First-principles data

According to PBE, B2 CoAl [Pm-3m] (remark: doubtful: it includes the strain energy of another functional's geometry) has a formation enthalpy of -0.5 eV atom⁻¹. Measurements on it find a formation enthalpy of -110 kJ/mol.